Simulation summary

1. Au2CuNb3Zn6 in Cmmm, orthorhombic, uniaxial [010] strain of -2.4%: HISS+SOC cell volume per atom 15.3 Å³ per atom
2. Ba2BiO6Os in R-3, rhombohedral, +1.5% strain along [1-100], no Poisson relaxation: HSE (remark: not the ground state) lowest optical-branch frequency at the BZ center (negative for an imaginary mode) 43.20 cm^-1
3. BaP2RhRu in I-4m2, tetragonal: r²SCAN cell volume per atom 19.9 Å³ per atom
4. Mn3Te4Zn in R3m, rhombohedral: LDA (remark: not the ground state; doubtful: it includes the strain energy of another functional's geometry) formation energy from the elements 0.29 eV atom⁻¹